First-principles data

[MS-B86bl] trigonal SrAl2Ge2O8 in P-3, S atom occupying an O lattice site (2-fold site), substituted fraction x = 1/24: calculated width of the largest electronic gap close to EF = 3.144 eV, calculated gap between the highest occupied and lowest unoccupied levels = 3.144 eV
[r2SCAN] (101) tetragonal Sc5Au4In surface in P4/mmm, 13.2 Å slab: γ_surf = 1.45 J/m2